DFT results

InGaZnO4 [P2/m], Zn on In's site, with its cations ordered, on the In site with 6 O neighbours at a mean 2.19 Å, net spin 1 μB at charge 0 and 0 μB at charge -1, in a metastable form at charge -1 / DD-r²SCAN (remark: the carrier changes its orbital on the way; from an extrapolated curve; such barriers missed their lab check, and real ones can be far lower) / classical capture barrier from the configuration-coordinate curves (hole capture at charge -1) 0.03 eV
LiF(100), reaction Li(NH3)* + F* → Li vacancy + LiF(NH3)(g) at a top Li atom (originally bonded to 5 F), 1.18 nm² surface cell / r²SCAN+rVV10 (remark: not checked against measurements) / desorption energy of the etch product 3.72 eV
metal-to-metal interface of bcc Mo(110) with an interfacial N dose of 7.1 × 10¹⁴ at/cm², listed in order from bottom to top, close-packed rows aligned in plane / PBEsol + Landauer transport (remark: the same calculation in r2SCAN missed its lab check on sharp joins of pure metals; an idealized interface) / specific resistance 0.825 fΩ m² / mean electron reflection probability 49.6 % / Landauer conductance per area 0.6016 ×10¹⁵ S/m²
single F-for-O substitution in amorphous-phase Ga2O3, in place of an O atom that had three Ga neighbors at 1.85, 1.85 and 1.96 Å, Fermi level at the bottom of the conduction band, with 1/2 F2 and 1/2 O2 as references / HISS (remark: a learned potential made the glass; not checked against measurements; one site in one model) / formation energy (charge +1) 0.10 eV